Calculated properties

- SnO2 (P42/mnm) with Mo on 2.08% of the Sn sites (5.7×10²⁰ cm⁻³), periodic array of neutral dopants, at the undoped r2SCAN lattice, no spin-orbit coupling: DFT (r2SCAN) (remark: the same calculation in HSE06 missed its lab check; dopant states pin the Fermi level, so the carrier count is an estimate) free-carrier optical mass for light polarised along c (rigid-band host, equal electron concentration) 0.234 mₑ, m*_opt ⊥ c (undoped host, rigid bands, same n) 0.282 mₑ
- SnO₂ (P42/mnm) doped on the Sn site at an atomic ratio Sb/(Sb+Sn) of 6.25% (1.7×10²¹ cm⁻³), periodic charge-neutral doping, pristine r2SCAN lattice constants, SOC not included: HSE06 on r2SCAN geometries (remark: this method missed its lab check) free-carrier optical mass for light polarised along c (rigid-band host, equal electron concentration) 0.376 mₑ, m*_opt ⊥ c (undoped host, rigid bands, same n) 0.463 mₑ
- Si₃Ge:B (P-4m2, 12.5% of Ge sites, [B] = 1.5×10²¹ cm⁻³), chemically ordered alloy, periodic neutral impurities, r2SCAN lattice of the undoped host, spin-orbit coupling neglected: HSE06 on r2SCAN geometries (remark: this method missed its lab check) optical mass for E ∥ c in the rigid-band model of the undoped crystal at matched hole density 0.374 mₑ, optical (conductivity) effective mass of holes normal to the c axis (undoped host, RBA, same carrier density) 0.375 mₑ
- GaN:Te (P6₃mc) with [Te] = 9.2×10²⁰ cm⁻³ (2.08% of N sites), periodic charge-neutral doping, pristine r2SCAN lattice constants, SOC not included: TASK on r2SCAN geometries (remark: the same calculation in HSE06 missed its lab check) free-carrier optical mass for light polarised along c (rigid-band host, equal electron concentration) 0.374 mₑ, m*_opt ⊥ c (undoped host, rigid bands, same n) 0.425 mₑ
- Ge-doped InGaZnO₄ (R3m, 6.25% of Ga sites, 7.7×10²⁰ cm⁻³), ordered uncharged dopants in a crystal with separate gallium and zinc layers, r2SCAN-optimized lattice of the undoped material, spin-orbit effects ignored: LAK on r2SCAN geometries (remark: the same calculation in HSE06 missed its lab check) free-carrier optical mass for light polarised along c (rigid-band host, equal electron concentration) 0.400 mₑ, m*_opt ⊥ c (undoped host, rigid bands, same n) 0.391 mₑ
- Hf-doped ZnO (P63mc, 2.78% of Zn sites substituted, 1.2×10²¹ cm⁻³), periodic charge-neutral doping, pristine r2SCAN lattice constants, SOC not included: DFT (r2SCAN) (remark: the same calculation in HSE06 missed its lab check) free-carrier optical mass for light polarised along c (rigid-band host, equal electron concentration) 0.551 mₑ, m*_opt ⊥ c (undoped host, rigid bands, same n) 0.573 mₑ
- Si3Ge (P-4m2) with Al on 1.56% of the Ge sites (1.9×10²⁰ cm⁻³), ordered alloy, periodic array of neutral dopants, at the undoped r2SCAN lattice, no spin-orbit coupling: DFT (r2SCAN) (remark: the same calculation in HSE06 missed its lab check) optical mass for E ∥ c in the rigid-band model of the undoped crystal at matched hole density 0.312 mₑ, optical (conductivity) effective mass of holes normal to the c axis (undoped host, RBA, same carrier density) 0.317 mₑ
- SnO₂ (P42/mnm) doped on the O site at an atomic ratio F/(F+O) of 2.08% (1.1×10²¹ cm⁻³), periodic charge-neutral doping, pristine r2SCAN lattice constants, SOC not included: TASK on r2SCAN geometries (remark: the same calculation in HSE06 missed its lab check) free-carrier optical mass for light polarised along c (rigid-band host, equal electron concentration) 0.366 mₑ, m*_opt ⊥ c (undoped host, rigid bands, same n) 0.442 mₑ
- As-doped Si₃Ge (P-4m2, 1.56% of Ge sites substituted, 1.9×10²⁰ cm⁻³), chemically ordered alloy, periodic neutral impurities, r2SCAN lattice of the undoped host, spin-orbit coupling neglected: DFT (r2SCAN) (remark: the same calculation in HSE06 missed its lab check) free-carrier optical mass for light polarised along c (rigid-band host, equal electron concentration) 0.311 mₑ, m*_opt ⊥ c (undoped host, rigid bands, same n) 0.581 mₑ
- GaN:S (P6₃mc) with [S] = 9.2×10²⁰ cm⁻³ (2.08% of N sites), periodic charge-neutral doping, pristine r2SCAN lattice constants, SOC not included: TASK on r2SCAN geometries (remark: the same calculation in HSE06 missed its lab check) free-carrier optical mass for light polarised along c (rigid-band host, equal electron concentration) 0.374 mₑ, m*_opt ⊥ c (undoped host, rigid bands, same n) 0.425 mₑ
- ZnO (P63mc) with Al on 2.08% of the Zn sites (8.8×10²⁰ cm⁻³), periodic array of neutral dopants, at the undoped r2SCAN lattice, no spin-orbit coupling: HSE06 on r2SCAN geometries (remark: this method missed its lab check) free-carrier optical mass for light polarised along c (rigid-band host, equal electron concentration) 0.408 mₑ, m*_opt ⊥ c (undoped host, rigid bands, same n) 0.425 mₑ
- Zr-doped InGaZnO₄ (R3m, 6.25% of Ga sites, 7.7×10²⁰ cm⁻³), ordered uncharged dopants in a crystal with separate gallium and zinc layers, r2SCAN-optimized lattice of the undoped material, spin-orbit effects ignored: TASK on r2SCAN geometries (remark: the same calculation in HSE06 missed its lab check) free-carrier optical mass for light polarised along c (rigid-band host, equal electron concentration) 0.414 mₑ, m*_opt ⊥ c (undoped host, rigid bands, same n) 0.396 mₑ
- Si₃Ge:Ga (P-4m2, 4.17% of Si sites, [Ga] = 1.5×10²¹ cm⁻³), ordered alloy, periodic array of neutral dopants, site beside 2 Si and 2 Ge, at the undoped r2SCAN lattice, site symmetry mm2, no spin-orbit coupling: DFT (r2SCAN) (remark: the same calculation in HSE06 missed its lab check; another form is close in energy, and other methods may prefer it) optical mass for E ∥ c in the rigid-band model of the undoped crystal at matched hole density 0.374 mₑ, optical (conductivity) effective mass of holes normal to the c axis (undoped host, RBA, same carrier density) 0.373 mₑ
- InGaZnO₄ (space group R3m) doped with 1.4×10²¹ cm⁻³ H on 2.78% of the O sites, crystal with Ga and Zn in separate layers, periodic array of neutral dopants, site beside 1 Ga and 3 Zn, at the undoped r2SCAN lattice, site symmetry m, no spin-orbit coupling: TASK on r2SCAN geometries (remark: the same calculation in HSE06 missed its lab check) free-carrier optical mass for light polarised along c (rigid-band host, equal electron concentration) 0.557 mₑ, m*_opt ⊥ c (undoped host, rigid bands, same n) 0.444 mₑ
- Si-doped ZnO (P63mc, 6.25% of Zn sites substituted, 2.6×10²¹ cm⁻³), periodic charge-neutral doping, pristine r2SCAN lattice constants, SOC not included: LAK on r2SCAN geometries (remark: the same calculation in HSE06 missed its lab check) free-carrier optical mass for light polarised along c (rigid-band host, equal electron concentration) 0.669 mₑ, m*_opt ⊥ c (undoped host, rigid bands, same n) 0.711 mₑ
- InGaZnO₄ (space group R3m) doped with 3.1×10²¹ cm⁻³ Zr on 25% of the In sites, ordered uncharged dopants in a crystal with separate gallium and zinc layers, r2SCAN-optimized lattice of the undoped material, spin-orbit effects ignored: DFT (r2SCAN) (remark: the same calculation in HSE06 missed its lab check) free-carrier optical mass for light polarised along c (rigid-band host, equal electron concentration) 1.01 mₑ, m*_opt ⊥ c (undoped host, rigid bands, same n) 0.561 mₑ